First-principles data

B-Y co-doped h-BN-like AlN (8.33% B, 8.33% Y of cation sites), constrained to be planar, zero external stress, random alloy modelled by one Al$_{40}$B$_{4}$Y$_{4}$N$_{48}$ SQS
functional: DFT (PBEsol)
remark: not checked against measurements
E − E$_{wz}$: 234.5 meV per formula unit

OH-terminated α-cristobalite SiO$_{2}$(101) with 4.9 single Si-OH groups per nm², band of the C-C stretch of CH3 bonded to C (one mode per cell) at the reacting site after the step O-MoCl4* + BEt3 → O-MoEtCl3* + BEt2Cl (earlier: MoCl5 binds at O-H and loses Cl as HCl), 1.6 nm² supercell
functional: rev-vdW-DF2
remark: such values missed their lab check in r2SCAN+rVV10; the product may have lower forms
ω$_{harm}$: 957 1/cm

vapor-phase conversion of RuOF$_{4}$ and TiCl$_{4}$ into RuOClF$_{3}$ and TiCl$_{3}$F by exchange of ligands
functional: transition-state theory with Eckart tunneling on ωB97M-V//ωB97X-D3(BJ)
remark: not checked against measurements
log10 k at 100 °C (high-pressure limit, k in cm³ molecule⁻¹ s⁻¹): -16.3
log10 k at 200 °C (high-pressure limit, k in cm³ molecule⁻¹ s⁻¹): -15.9
log10 k at 300 °C (high-pressure limit, k in cm³ molecule⁻¹ s⁻¹): -15.6
log10 k at 400 °C (high-pressure limit, k in cm³ molecule⁻¹ s⁻¹): -15.4

W(110) (clean surface), C atom (in C6H15NSi; bonded to 3 H and C; one of 3 alike) of reacted SiH3(NiPr2) (split into C6H16NSi (on W) and H (on W)), adsorbed at an areal density of 0.88/nm²
functional: RPBE ΔSCF on r2SCAN+rVV10 geometries
remark: not checked against measurements; other products may be lower; the hole is probably overscreened in this small cell; a charge-transfer final state, so the main line may lie higher
work-function-corrected C 1s BE shift (adsorbate-free surface Φ added) relative to C bonded to 3 H and C in gas-phase SiH$_{3}$(NiPr$_{2}$): -0.34 eV